First-principles data

tetragonal PbTiO3 in P4mm / r2SCAN / shear modulus of elasticity 44 GPa / Young modulus 110 GPa; vs measured: Young's modulus 81 GPa (298 K)
fluorite-type MgH₂ / r2SCAN / shear modulus of elasticity 23 GPa / Young modulus 62 GPa